DFT results

When Ge3O12SiZn4 [R3] is calculated with SCAN+rVV10 (remark: doubtful: it includes the strain energy of another functional's geometry), the enthalpy of mixing ΔH_mix from the R3c end members ZnGeO3 and ZnSiO3 is 5.995 meV/atom.